First-principles data

## CaIn₂Sn₂ (Cmcm)
HSE06 results
calculated bandgap energy: 0.00 eV

## TaMoPd₄ (Pmmm)
r²SCAN results
calculated bandgap energy: 0.00 eV

## Ba₂PdIn₇ (P4̄m2)
r²SCAN results
calculated bandgap energy: 0.00 eV

## EuIn2Pb (P4/mmm)
HSE06 results
calculated bandgap energy: 0.00 eV

## Li2CuP (P63/mmc)
HSE06 results
calculated bandgap energy: 0.00 eV

## Sc₂Ru₅GeB₂ (P4/mbm)
r²SCAN results
calculated bandgap energy: 0.00 eV

## MnNb3O6 (C2/m)
HSE06 results
calculated bandgap energy: 0.38 eV

## Mg3VO4 (Cmmm)
HSE06 results
calculated bandgap energy: 3.18 eV

## MoNiB₂ (P2₁/m)
r²SCAN results
calculated bandgap energy: 0.00 eV

## Ba₁₀N₅ICl₄ (R3̄m)
HSE06 results
calculated bandgap energy: 1.90 eV

## EuPd₂Bi₂ (P4/nmm)
HSE06 results
calculated bandgap energy: 0.00 eV

## CsSn (I4₁/acd)
HSE06 results
calculated bandgap energy: 1.14 eV

## Mg₈Pd₂In₃ (Cmmm)
r²SCAN results
calculated bandgap energy: 0.00 eV

## CdZnCl4 (C2/m)
HSE06 results
calculated bandgap energy: 5.25 eV

## K₅Tl₃O (Cmcm)
HSE06 results
calculated bandgap energy: 0.31 eV

## CsSb₂F₇ (C2/c)
r²SCAN results
calculated bandgap energy: 4.84 eV

## RbAuScTe₃ (P2₁/m)
r²SCAN+rVV10 results
calculated bandgap energy: 0.00 eV

## Cs₂CaAt₂Cl₂ (I4/mmm)
HSE06 results
calculated bandgap energy: 4.62 eV

## Sc2Au6In (C2/m)
r²SCAN results
calculated bandgap energy: 0.00 eV

## BaY2ZnS5 (I4/mcm)
HSE06 results
calculated bandgap energy: 2.05 eV

## Ag2GeTe4 (I-42m)
HSE06 results
calculated bandgap energy: 0.00 eV

## Bi₃TcO₇ (P2₁)
r²SCAN results
calculated bandgap energy: 0.00 eV

## FeSeS (P2₁3)
HSE06 results
calculated bandgap energy: 1.84 eV

## Y₅CuGa₄ (P4/mmm)
r²SCAN results
calculated bandgap energy: 0.00 eV

## CsN3S2O4 (P21/c)
HSE06 results
calculated bandgap energy: 3.97 eV

## Pr6Ti2O6S7 (P21/m)
HSE06 results
remark: 4f levels left out
calculated bandgap energy: 2.02 eV

## NaLa₂InSe₄ (P2/m)
HSE06 results
calculated bandgap energy: 1.15 eV

## LiEu₃O₄ (Pnma)
HSE06 results
calculated bandgap energy: 0.10 eV

## Li3AgBr4 (Pmn21)
HSE06 results
calculated bandgap energy: 4.69 eV

## phosgenite (Pb₂(CO₃)Cl₂)
HSE06 results
calculated bandgap energy: 4.33 eV

## Tl₅CoCl₈ (I4̄m2)
HSE06 results
calculated bandgap energy: 1.16 eV

## RaMn(CO3)F2 (P63/m)
r²SCAN+U results
calculated bandgap energy: 4.47 eV